{"formula": "Zn2Al2Se5", "sg": "P21", "xc": "DFT-HSE06", "theoretical band gap Eg [eV]": 3.10}
{"formula": "GaO", "sg": "Imm2", "xc": "DFT-HSE06", "theoretical band gap Eg [eV]": 2.82}
{"formula": "LiMg14InSeS15", "sg": "P2/m", "xc": "DFT-HSE06", "theoretical band gap Eg [eV]": 2.76}
{"formula": "KGdN2H2", "sg": "R-3m", "xc": "DFT-HSE06", "theoretical band gap Eg [eV]": 2.76}
{"formula": "NaSrSiTe", "sg": "P-4", "xc": "DFT-HSE06", "theoretical band gap Eg [eV]": 0.80}
{"formula": "Cs8Li4Ge12SbAs3", "sg": "R3", "xc": "DFT-r2SCAN", "theoretical band gap Eg [eV]": 2.02}
{"formula": "LiAcMo6Se6S2", "sg": "P1", "xc": "r2SCAN+rVV10", "theoretical band gap Eg [eV]": 0.97}
{"formula": "Co3Zn2Ga3", "sg": "C2/m", "xc": "DFT-HSE06", "theoretical band gap Eg [eV]": 0.00}
{"formula": "Ba3GeO4", "sg": "R3m", "xc": "DFT-r2SCAN", "theoretical band gap Eg [eV]": 2.00}
{"formula": "BiGeBO5", "sg": "P31", "xc": "DD-RSH-CAM with spin-orbit coupling", "theoretical band gap Eg [eV]": 5.12}
{"formula": "GdZr7O15F", "sg": "P1", "xc": "DFT-HSE06", "theoretical band gap Eg [eV]": 5.32}
{"formula": "RbMgAlS3", "sg": "C2221", "xc": "DFT-HSE06", "theoretical band gap Eg [eV]": 4.25}
{"formula": "Ba3VO5", "sg": "I4/mcm", "xc": "r2SCAN+U", "theoretical band gap Eg [eV]": 1.04}
{"formula": "indium(I) chloride (InCl)", "sg": "P4/nmm", "xc": "r2SCAN+rVV10", "theoretical band gap Eg [eV]": 1.78}
{"formula": "PbSbF7", "sg": "P21/c", "xc": "DFT-r2SCAN", "theoretical band gap Eg [eV]": 4.61}
{"formula": "Hg5Cd5Te2S8", "sg": "P21", "xc": "DFT-HSE06", "theoretical band gap Eg [eV]": 0.98}